First-principles data

Within r2SCAN, AsGa3Sb2 in #156 (P = 2 GPa) is found to have a change in volume of -3.167 %. CoCu2In2 in #156 (P = 8 GPa) was studied in PBEsol, where its change in volume equals -5.903 %.